Simulation summary

Compound	Space group	Case	Theory	Remark	Result
CsLiSO4	P63	Ba substituting for Cs, 1 in 4	rSCAN	-	net spin moment of the cell 1 μB; largest spin moment on one atom 0.112 μB
(11$\bar{2}$0) intermetallic MoRu surface	P$\bar{6}$m2	6.8 Å thick layer	PBEsol	-	density of states within about 0.2 eV of the Fermi level 1.159 states/eV per atom
(11$\bar{2}$0) ordered Mg$_{0.5}$Zn$_{0.5}$Se surface	P3m1	8.2 Å thick layer	HSE06@PBE	-	computed band gap 3.4 eV
MgZnO2	Cm	neutral Zn vacancy (site 1 of 4), 32-atom cell, from the pure elements	AM05	doubtful: it includes the strain energy of another functional's geometry	formation energy 5.9 eV
intermetallic LaPd$_{2}$In	P6$_{3}$/mmc	Pb dopant on an In site (Pb$_{In}$), 1 out of 8	MACE-MPA-0 (machine-learned potential)	-	substitution energy 0.4 eV
strontium tungsten oxide SrWO$_{4}$	C2/c	neutral O interstitial (O$_{i}$), 24-site supercell	r2SCAN	-	largest shift of a host atom 0.618 Å
(100) ordered Zr$_{0.5}$Ti$_{0.5}$Si surface	Pmn2$_{1}$	7.5 Å thick layer	PBEsol	-	density of states within about 0.2 eV of the Fermi level 0.599 states/eV per atom
indium gallium antimonide In$_{2}$GaSb$_{3}$	P3m1	(11$\bar{2}$0) surface, 6.8 Å thick layer	LDA	-	ionization energy 4.7 eV
tantalum tungsten silicide TaWSi$_{4}$	Cmmm	(010) surface, 4.0 Å thick layer	PW91	-	density of states within about 0.2 eV of the Fermi level 1.019 states/eV per atom
intermetallic RhCo	R$\bar{3}$m	-	r2SCAN	-	density of states within about 0.2 eV of the Fermi level 1.030 states/eV per atom; mean Fermi velocity 4.205 10⁵ m/s; spin polarisation near the Fermi level -62.69 %; largest spin moment on one atom 2.122 μB
potassium scandium bromide KScBr$_{4}$	Cmmm	-	MACE-MPA-0 (machine-learned potential)	without LO-TO splitting	highest zone-center phonon 259 cm⁻¹
intermetallic Al$_{13}$Os$_{4}$	P$\bar{1}$	neutral Al vacancy defect (Vac$_{Al}$) (site 2 of 7), 34-site supercell	PBE	-	mean outward shift of the defect site's first shell of neighbours -0.170 Å; largest shift of a host atom 1.035 Å